DFT results

Compound & Space group & System & Method & Remark & Result \\
\hline
diamond cubic elemental silicon & - & Ta_i & DFT (r2SCAN) & this charge state isn't settled & nearest-neighbor Ta-Si distance (charge state +1) 2.42 Å \\
tetragonal GeSi3 & P-4m2 & Ta_i, chemically ordered alloy & DFT (r2SCAN) & this charge state isn't settled & nearest-neighbor Ta-Si distance (charge state +2) 2.48 Å; nearest-neighbor Ta-Si distance (charge state +1) 2.44 Å \\